First-principles data

1. InF3(s) in R-3c, etch reaction InF3(s) + H(Me2amd)(g) → InF2(Me2amd)(g) + HF(g) (Me2amd = N,N'-dimethylacetamidinate): ωB97M-V//r²SCAN+rVV10 (remark: only r2SCAN+rVV10 has a lab check's verdict) overall reaction energy, normalised to the number of atoms removed 2.74 eV
2. non-crystalline AlOF, reaction Al* + 3 F* + SiCl4(g) → Al vacancy + AlF2Cl(g) + SiFCl3(g) at a top Al atom (originally bonded to 4 F and 2 O), reconstructed surface, 1.39 nm² cell: RPBE//r²SCAN+rVV10 (remark: r2SCAN+rVV10 missed its lab check on which materials etch; one site of one small amorphous model) overall reaction energy, normalised to the number of atoms removed 2.78 eV
3. LiF(100) slab, reaction Li* + F* + 2 NH3(g) → Li vacancy + LiF(NH3)2(g) at a top Li atom (originally bonded to 5 F), 1.18 nm^2 surface supercell: HSE06-D3(BJ)//r²SCAN+rVV10 (remark: not checked against measurements) overall reaction energy, normalised to the number of atoms removed 2.57 eV
4. fluorinated β-Ga2O3(010), with 11.6 F per nm², reaction Ga* + 3 F* + 3 H(Me2amd)(g) → Ga vacancy + Ga(Me2amd)3(g) + 3 HF(g) (Me2amd = N,N'-dimethylacetamidinate) at a top Ga atom (originally bonded to 3 F and 2 O), 1.37 nm² cell: HSE06-D3(BJ)//r²SCAN+rVV10 (remark: r2SCAN+rVV10 missed its lab check on which materials etch; the surface is metastable, as it has a lower form) overall reaction energy, normalised to the number of atoms removed 4.31 eV
5. HfF4(s) in C2/c, etch reaction HfF4(s) + NH3(g) → HfF4(NH3)(g): r²SCAN+rVV10 overall reaction energy, normalised to the number of atoms removed 1.60 eV
6. fluorinated α-Al2O3(0001), with 10.2 F per nm², reaction Al* + 3 F* + HBr(g) → Al vacancy + AlF2Br(g) + HF(g) at a top Al atom (originally bonded to 3 F and 3 O), in a rebuilt form of the surface, 1.37 nm² cell: HSE06-D3(BJ)//r²SCAN+rVV10 (remark: r2SCAN+rVV10 missed its lab check on which materials etch; the starting site has a lower form; the surface has many rebuilt forms, and lower ones may exist) overall reaction energy, normalised to the number of atoms removed 4.68 eV
7. LaF3(0001) slab, reaction La* + 3 F* + 3 SiBr4(g) → La vacancy + LaBr3(g) + 3 SiFBr3(g) at a top La atom (originally bonded to 9 F), 1.33 nm^2 surface supercell: ωB97M-V//r²SCAN+rVV10 (remark: r2SCAN+rVV10 missed its lab check on which materials etch) overall reaction energy, normalised to the number of atoms removed 4.87 eV
8. non-crystalline AlF3, reaction Al* + 3 F* + 3 SiI4(g) → Al vacancy + AlI3(g) + 3 SiFI3(g) at a top Al atom (originally bonded to 5 F), 1.39 nm^2 surface supercell: RPBE//r²SCAN+rVV10 (remark: r2SCAN+rVV10 missed its lab check on which materials etch; one site of one small amorphous model) overall reaction energy, normalised to the number of atoms removed 1.81 eV
9. GaF3(01-12), fivefold site, reaction Ga* + 3 F* + 2 Al(CH3)3(g) → Ga vacancy + GaF(CH3)2(g) + 2 AlF(CH3)2(g) at a top Ga atom (originally bonded to 5 F), 2.01 nm^2 surface supercell: r²SCAN+rVV10 (remark: this method missed its lab check on which materials etch) overall reaction energy, normalised to the number of atoms removed 2.04 eV
10. HfF4(100) carrying one additional HfF4 formula unit, reaction Hf* + 4 F* + 4 Al(CH3)3(g) → Hf(CH3)4(g) + 4 AlF(CH3)2(g) at the added Hf atom (originally bonded to 6 F), 1.52 nm^2 surface supercell: r²SCAN+rVV10 (remark: this method missed its lab check on which materials etch) overall reaction energy, normalised to the number of atoms removed 3.29 eV
11. NiCl2(10-14) carrying one additional NiCl2 formula unit, reaction Ni* + 2 Cl* + TMEDA(g) → NiCl2(TMEDA)(g) (TMEDA = tetramethylethylenediamine) at the added Ni atom (originally bonded to 4 Cl), 1.44 nm^2 surface supercell: r²SCAN+rVV10 (remark: not checked against measurements) overall reaction energy, normalised to the number of atoms removed -1.02 eV
12. MgCl2(10-14), reaction Mg* + 2 Cl* + NH3(g) → Mg vacancy + MgCl(NH2)(g) + HCl(g) at a top Mg atom (originally bonded to 5 Cl), 1.56 nm² cell: HSE06-D3(BJ)//r²SCAN+rVV10 (remark: r2SCAN+rVV10 missed its lab check on which materials etch) overall reaction energy, normalised to the number of atoms removed 4.99 eV
13. bulk Fe2O3 in R-3c, etch reaction 1/2 Fe2O3(s) + 3 Hacac(g) → Fe(acac)3(g) + 1.5 H2O(g): RPBE//r²SCAN+rVV10 (remark: only r2SCAN+rVV10 has a lab check's verdict; another spin state is close in energy) overall reaction energy, normalised to the number of atoms removed 0.10 eV
14. ZnF2(110), reaction Zn* + 2 F* + C2H6(g) → Zn vacancy + ZnF(C2H5)(g) + HF(g) at a top Zn atom (originally bonded to 5 F), 1.65 nm² cell: r²SCAN+rVV10 (remark: this method missed its lab check on which materials etch) overall reaction energy, normalised to the number of atoms removed 4.74 eV
15. surface-fluorinated rutile-type SnO2(110) with an areal F density of 9.3 nm⁻², reaction Sn* + 4 F* + 4 Hhfac(g) → Sn vacancy + Sn(hfac)4(g) + 4 HF(g) at a top Sn atom (originally bonded to 5 O and 1 F), 1.29 nm^2 surface supercell: ωB97M-V//r²SCAN+rVV10 (remark: r2SCAN+rVV10 missed its lab check on which materials etch; sensitive to the slab's thickness; the last uptake includes an O atom's return to its site) overall reaction energy, normalised to the number of atoms removed 5.52 eV
16. SnF4(s) in I4/mmm, etch reaction SnF4(s) + 4 HCl(g) → SnCl4(g) + 4 HF(g): RPBE//r²SCAN+rVV10 (remark: only r2SCAN+rVV10 has a lab check's verdict) overall reaction energy, normalised to the number of atoms removed -1.07 eV